Computed values

gas-phase reaction BBr3(NH2Me) → BBr3 + MeNH2 by a collision-limit estimate on ωB97M-V//PBE0-D3(BJ) (remark: not checked against measurements) -> upper-limit estimate of log10(k∞ / s⁻¹) at T = 200 °C 3.3, upper-limit estimate of log10(k∞ / s⁻¹) at T = 300 °C 5.9, upper-limit estimate of log10(k∞ / s⁻¹) at T = 400 °C 7.7
gas-phase reaction TaI5 → TaI4 + I by a collision-limit estimate on CCSD(T)//PBE0-D3(BJ) (remark: not checked against measurements) -> upper-limit estimate of log10(k∞ / s⁻¹) at T = 200 °C -2.9, upper-limit estimate of log10(k∞ / s⁻¹) at T = 300 °C 0.6, upper-limit estimate of log10(k∞ / s⁻¹) at T = 400 °C 3.0